First-principles data

Crystal, Symmetry, System, experiment, Theory, Remark, Result
"TiO2:Al,H (rutile, 1 Al_Ti + 1 H_i in 8 f.u.)", -, "lowest arrangement found, (110) film clamped to the lattice of RuO2, space group P1, the ideal rutile cell's axes a ≤ b", -, GGA-PBEsol, not checked against measurements; undoped rutile TiO2 comes out much too soft; includes local shifts around the defects, average a-axis polar displacement of titanium atoms 0.016 Å; mean Ti polar displacement along the b axis 0.024 Å; average polar shift of Ti in the c direction 0.141 Å
HfN, Fm-3m, -, "formation enthalpy = -88.2 kcal/mol (B1, 298 K)", PBEsol on r2SCAN geometries, -, E_f -1.88 eV per atom
CH3C(CH3)C(CH3)CH3 adsorbed on Ru/Si-terminated CsCl-type RuSi(110), -, -, -, rev-vdW-DF2, this method missed its lab check on binding energies, harmonic Gibbs free energy of adsorption at 10 Pa and 200 °C 0.70 eV; harmonic Gibbs free energy of adsorption at 10 Pa and 300 °C 1.00 eV; harmonic Gibbs free energy of adsorption at 10 Pa and 400 °C 1.29 eV
zinc-blende SiGe, -, "complex of a Sn atom occupying a Ge lattice site and a Si vacancy defect, an ordered alloy, charge -2, atom: Si with 3 Ge at 2.40 to 2.44 Å and 1 Sn at 2.74 Å, 2.3 Å from the defect", -, r²SCAN, leaves out electrons in basins with no nucleus, ground-state Bader charge of Si 0.18 e; change in Si Bader charge relative to the perfect crystal -0.17 e
adsorbate-free Rh (111) facet, -, "Ru atom (bonded to 4 O, and to Rh of the surface) of intact adsorbed RuO4, coverage 1.01 per nm²", -, RPBE ΔSCF on r2SCAN+rVV10 geometries, "not checked against measurements; partly dissociated, with a bond stretched by over 18%; at best metastable, as a reacted form is lower; less sure for a transition metal in a compound", "Ru 3d5/2 binding energy shift relative to Ru bonded to 4 O in gas-phase RuO4, with the work function of the adsorbate-free surface added -8.32 eV"
β-Si3N4, P63/m, "Pb on Si's site, net spin 0 μB at charge 0 and 1 μB at charge -1", -, HSE06, one charge is never the lowest (negative U); such values missed their lab check, FWHM at 0 K of the luminescence from electron capture by a centre of charge 0 0.57 eV; FWHM at 0 K of the luminescence from hole capture by a centre of charge -1 0.59 eV
gas-phase reaction GaMe2(iBu) → GaHMe2 + Me2C=CH2, -, -, -, transition-state theory on ωB97M-V//PBE0-D3(BJ), not checked against measurements, "log10 of the first-order rate coefficient at the high-pressure limit, in s⁻¹, at 200 °C -2.3; log10 of the first-order rate coefficient at the high-pressure limit, in s⁻¹, at 300 °C 0.3; log10 of the first-order rate coefficient at the high-pressure limit, in s⁻¹, at 400 °C 2.2"
Cd diffusion along the Σ5(210)[001] STGB in fcc Cu, -, -, -, r²SCAN, this method missed its lab check; may depend on the cell's width, E_seg relative to the most stable bulk Cu site (negative = bound) -0.85 eV
gas-phase reaction Ta(iBu)Cl4 → TaHCl4 + Me2C=CH2, -, -, -, ωB97M(2)//PBE0-D3(BJ), not checked against measurements, enthalpy change of the reaction at 298 K 107.9 kJ mol⁻¹
(B_Ga + Sc_Ga) pair at the 180° (10-10) DW in wz-GaN, -, "the zigzag inversion boundary IDB*, charge 0, defect at (0.333, 0.667, 0) and (-0.667, -0.333, 0) of the non-polar parent's cell, one defect per 99 Å² of wall, wall moving held flat", -, LDA on r2SCAN+rVV10 geometries, not checked against measurements, "overall barrier to wall passage through the defect, lower-barrier direction 3.706 eV; ΔE_barrier for the DW to pass the defect, overall, harder direction 3.706 eV; activation energy for motion of an equal area of pristine domain wall 3.459 eV"
gas-phase dissociation ZnMeF⁻ → ZnMe⁻ + F, -, -, -, ωB97M-V//ωB97X-D3(BJ), not checked against measurements; the ion is at best metastable; a dipole-bound anion wouldn't show in this basis, D(0 K) 4.66 eV
transfer of one CH3C(CH2)CH3 ligand from adsorbed Rh(CH3C(CH2)CH3)(CO)2 onto the Al/Rh-terminated RhAl(110) surface to leave adsorbed Rh(CO)2, -, -, -, harmonic transition-state theory on optB88-vdW//rev-vdW-DF2, the same calculation in rev-vdW-DF2 missed its lab check on barriers, "base-10 logarithm of the forward reaction rate constant in s⁻¹ at 200 °C 8.3; base-10 logarithm of the forward reaction rate constant in s⁻¹ at 300 °C 9.3; base-10 logarithm of the forward reaction rate constant in s⁻¹ at 400 °C 10.1; common logarithm of the rate constant of the back reaction in s⁻¹ per site, at 300 °C and unit coverages 11.0"
gas-phase dissociation OsMe3⁺ → OsMe2 + CH3⁺, -, -, -, ωB97M-V//ωB97X-D3(BJ), not checked against measurements, D(0 K) 5.18 eV
amorphous HfO2 on amorphous InGa3Zn2O8, -, O atom (bonded to 2 Ga at 1.84 to 1.91 Å and 1 In at 2.16 Å; 3.1 Å into the amorphous InGa3Zn2O8 from the interface) in a stack, -, r2SCAN ΔSCF on HSE06 geometries, atoms' shifts narrowly missed their lab check; one small model of the interface, O 1s chemical shift from the average binding energy in the bulk-like region of the amorphous InGa3Zn2O8 -0.80 eV
CH2CHC* → CHCHC* + H* on the Si-terminated tetragonal MoSi2(112) surface, -, -, -, rev-vdW-DF2, -, "transition-state C–H bond length for the bond being broken 1.47 Å; transition-state imaginary-mode wavenumber with immobile slab atoms, sign dropped 1146 cm^-1; net Bader charge of the adsorbate at the transition state -2.21 e; E_ZPE(TS) − E_ZPE(IS) -0.20 eV"
wurtzite BeO, P63mc, As atom occupying a Be lattice site, -, HSE06, -, "nearest-neighbour As–O distance, charge state -1 1.98 Å; off-center displacement of As (charge state -1) 0.39 Å; nearest-neighbour As–O distance, charge state -3 1.96 Å; off-center displacement of As (charge state -3) 0.77 Å; nearest-neighbour As–Be distance, charge state -5 2.16 Å; off-center displacement of As (charge state -5) 0.35 Å"
gas-phase reaction RuO3 → RuO + O2, -, -, -, transition-state theory on ωB97M-V//PBE0-D3(BJ) with Lindemann falloff, "this method missed its lab check on main-group rates; the saddle lies below the separated products; unsure, as CCSD(T) disagrees; spin-contaminated; spin-orbit coupling is treated only roughly; the products need a change of spin", log10 of the upper-bound first-order rate constant (s⁻¹) at 300 °C under 100 Pa of N2 -22.0
a-InGaZnO4 at a low density of 5.53 g/cm³, -, "Zn atom (bonded to 4 O at 1.91 to 1.97 Å), defect-free, quenched sample 1", -, HSE06 on r2SCAN geometries, such values missed their lab check; a learned potential made the glass, ⁶⁷Zn quadrupolar coupling constant C_Q 43.2 MHz
CHCHCHCCH adsorbed on the Al-terminated θ-CuAl2(001) surface, -, -, -, r2SCAN+rVV10//rev-vdW-DF2, the same calculation in rev-vdW-DF2 missed its lab check, formation energy relative to CH4(g) and H2(g) 5.99 eV
the reaction Al(CH3)2Cl* + IrCl(CO)3* → Al(CH3)2Cl2* + Ir(CO)3* on Al/Ir-terminated IrAl(110), -, -, -, r2SCAN+rVV10//rev-vdW-DF2, this method puts whole depositions too far uphill, ΔE_rxn (species adsorbed separately) -0.04 eV
α-GaN, -, "complex of an As atom occupying a N lattice site and a N vacancy defect, charge -1", -, r²SCAN, -, average partial charge from Bader analysis of 2 gallium atoms 3.4 Å away from the defect center 1.40 e; Bader effective charge of an individual N atom at a distance of 4.1 Å from the defect center -1.62 e; average partial charge from Bader analysis of 2 nitrogen atoms 4.2 Å away from the defect center -1.61 e; average partial charge from Bader analysis of 2 nitrogen atoms 4.4 Å away from the defect center -1.60 e
clean (-111) surface of HfO2 in the monoclinic phase, -, "band of the antisymmetric C-H stretch of CH3 bonded to Si (6 modes per cell) at the reacting site after the step SiMe3(NMe2) → SiMe3* + NMe2*, 1.3 nm² cell", -, GGA-PBEsol, the product may have lower forms, average interatomic distance in the bonds that stretch 1.104 Å
gas-phase reaction SiI3OCH(CH3)2 → CH3CHCH2 + SiI3OH, -, -, -, PBE0-D3(BJ), not checked against measurements, "molar reaction enthalpy at 298 K 80.6 kJ mol⁻¹; ΔS_rxn (298 K, 1 bar) 192 J/(mol K)"
hexagonal La2O3, -, "complex of a H interstitial and a H interstitial, in its lowest form at each charge", -, HSE06, not checked against measurements, "change in charged-state formation energy at EF = VBM, q = +2, hydrostatic ΔV/V = -1.5% 199 meV; change in charged-state formation energy at EF = VBM, q = +2, hydrostatic ΔV/V = +1.5% -199 meV; ΔE_form (-2% biaxial strain, (001) plane, q = +2, EF at VBM) 246 meV; ΔE_form (+2% biaxial strain, (001) plane, q = +2, EF at VBM) -52 meV; change in defect formation energy at -1% strain under uniaxial stress along [100] for charge state +2, most favorable orientation, Fermi level at the VBM 70 meV; change in defect formation energy at +1% strain under uniaxial stress along [100] for charge state +2, most favorable orientation, Fermi level at the VBM 8 meV"